Computed values

We ran rev-vdW-DF2 on AsCoINi (space group No. 156) (lattice parameters set to CoNiPI values) and found that its mean nearest-neighbour distance is 2.335 Å and its average nearest-neighbor distance at the 4-coordinate As site is 2.296 Å. When BePbN2 (space group P-6m2) (on the lattice of BeGeN2) is calculated with PBE+D3(BJ) (remark: doubtful), the mean nearest-neighbour distance is 1.758 Å and the average nearest-neighbor distance at the 3-coordinate Pb site is 1.758 Å.